Computed values

r²SCAN gives monoclinic WHfO4 [Pc, No. 7] (remark: doubtful: the gap is so narrow that the bands may be crossed or inverted) a theoretical Eg^dir of 0.131 eV.